Simulation summary

Ba$_2$MnTaO$_6$ in I4/mmm, (110) slab, outermost layer Ba$_2$O$_2$, subsurface MnTaO$_4$, from the bulk band edges; hybrid DFT (HSE06); ionization energy: 3.48 eV
perovskite CaRuO$_3$, dilute solid solution of cobalt; DFT (r2SCAN) (remark: it replaces Ru; with a chemical potential of -1.4 eV for the replaced atom); solution energy relative to the elemental solute: -1.87 eV
Y$_8$Rh$_5$C$_{12}$ in C2/m, Rh_Y + Y_Rh antisite pair, charge: 0; DFT (r2SCAN); E$_f$ (close antisite pair): 3.52 eV
ordered Hf$_{0.5}$Zr$_{0.5}$N in R$\bar{3}$m, (10$\bar{1}$1) slab, outermost layer a half-occupied layer of N, subsurface Zr and, on the other side, outermost layer a half-occupied layer of N, subsurface Hf; DFT (r2SCAN); mean E$_{surf}$: 2.28 J/m^2; tensile surface stress averaged over both faces and all in-plane directions: 1.1 N/m
LaBN$_2$ in P$\bar{1}$; DFT (r2SCAN); energy above hull (E$_{hull}$): 0.0 meV/atom; cohesive energy: 6.49 eV atom⁻¹; mass density: 5.78 g/cc
orthorhombic Sr2ZnTiS5 in Cmc21, #36, missing sulfur atom (V_S), site 4a at 0 0.28 0.04; DD-RSH-CAM (remark: further charges may be stable; By its imaginary polar vibration the perfect crystal would distort at 0 K, and these numbers are for the undistorted form); E(2+/+) - E$_{VBM}$: 0.89 eV; E$_{CBM}$ - E(2+/+): 0.78 eV
monoclinic TbNi2B2(310) surface in C2/c, #15, terminated by NiB2 over Tb; DFT (r2SCAN); mean of the two principal surface stresses (tension positive): 2.2 N/m
La$_6$RhGe$_2$S$_{14}$ in P1, (001) slab, outermost layer S, subsurface S and La, from the bulk band edges; hybrid DFT (HSE06); ionization energy: 5.46 eV
Ba$_2$AgSi$_3$ in Fddd, point defect V$_{Ba}$, at (0.12, 0.12, 0.0), Wyckoff 16g, synthesis conditions most conducive to this defect; r2SCAN with HSE06 band edges; midgap formation energy: 1.77 eV
ordered Ba$_2$SiTe$_{2.5}$Se$_{1.5}$ in P1, (100) slab, outermost layer a half-occupied layer of Se, subsurface Ba$_2$SiTe$_2$ and TeSe, from the bulk band edges; hybrid DFT (HSE06); E$_{vac}$ − E$_{CBM}$: 3.32 eV
SrCaVF$_6$ in P$\bar{3}$1c, (10$\bar{1}$0) slab, outermost layer VF$_2$ (out of CaVF$_2$), subsurface 2 F, Ca (out of CaVF$_2$) and 2 F; r2SCAN+U; unoccupied surface-state position below the conduction band edge: 0.92 eV; mean of the two principal surface stresses (tension positive): -0.4 N/m
alpha-Si$_3$N$_4$ in P31c, (0001) slab, outermost layer 3 N, subsurface 3 Si, from the bulk band edges; hybrid DFT (HSE06); E$_{vac}$ − E$_{CBM}$: 1.65 eV [experiment: Si3N4 (amorphous): electron affinity = 2.1 eV]
SrPdIn in Pnma, (001) slab, outermost layer Sr, subsurface Pd; DFT (r2SCAN); workfunction: 2.62 eV
Ag$_3$SiF$_7$ in Cm, (010) slab, outermost layer Ag, subsurface 2 F, from the bulk band edges; DFT (r2SCAN); E$_{vac}$ − E$_{CBM}$: 5.90 eV
Ti7TaN8 in Fm-3m, dilute Mn solute; DFT (r2SCAN) (remark: it replaces Ta); E$_{sol}$ at the solubility limit: -0.21 eV; volume change: -1.4 Å³ per solute atom; impurity moment μ$_{imp}$: 3.7 μ_B
double perovskite Ba$_2$MgWO$_6$ in Fm$\bar{3}$m, (100) slab, outermost layer a half-occupied layer of Ba, subsurface O, from the bulk band edges; DFT (r2SCAN); E$_{vac}$ − E$_{CBM}$: 0.59 eV
Mg$_2$V$_2$O$_7$ in C2/c, (011) slab, outermost layer 2 O, subsurface O; DFT (r2SCAN); surface relaxation Δz of the outer O atoms (relative to the slab center, outward positive): -0.07 Å
BiTa7O19 in P-6c2, Pb on Bi's site, in the growth that favours it most; r2SCAN with HSE06 band edges (remark: further charges may be stable); formation energy at the VBM for charge state -1: 2.29 eV
Ni$_3$Cu in R$\bar{3}$m, (10$\bar{1}$1) slab, outermost layer a half-occupied layer of Cu, subsurface Ni; DFT (r2SCAN); surface relaxation Δz of the outer Cu atoms (relative to the slab center, outward positive): -0.07 Å
Zr$_{0.514}$Hf$_{0.486}$S$_2$ in P$\bar{3}$m1, substitutionally disordered alloy; hybrid DFT (HSE06); calculated E$_{gap}$ with SO coupling: 1.73 eV; lowest direct bandgap E$_g$^dir at the computed k-points: 2.61 eV; calculated bowing parameter b of the energy gap: 0.11 eV
C$_7$H$_7$KO$_6$S in P$\bar{1}$, (001) slab, outermost layer 2 O, subsurface K, from the bulk band edges; r2SCAN+rVV10; ionization energy: 6.41 eV
bulk 2H-WS$_2$, argon diffusing interstitially, neutral; hybrid DFT (HSE06) (remark: r2SCAN's barrier changed by -0.38 eV from the smaller supercell to the larger, so it may not be converged in the cell's size); energy barrier for migration within the (0 0 1) plane: 1.58 eV
diamond cubic Si, Si$_{i}$–Sb$_{Si}$; hybrid DFT (HSE06) (remark: the host may rearrange around Sb_Si–Si_i(-1)); M$_{tot}$ (q = -1): 0 μ_B
Sc$_2$HfAlC in P4/mmm, (101) slab, outermost layer ScAlC, subsurface ScHf; DFT (r2SCAN); workfunction: 3.56 eV